Calculated properties

Cs3MnCl5 (I4/mcm), neutral Cl(i) defect, relative to the pure elements, supercell of 36 atoms by DFT (LDA) (remark: doubtful: it includes the strain energy of another functional's geometry) → defect formation enthalpy ΔHf -1.13 eV
CsRb3Au4 (R-3m) by DFT-HSE06 → calculated lowest direct bandgap 2.031 eV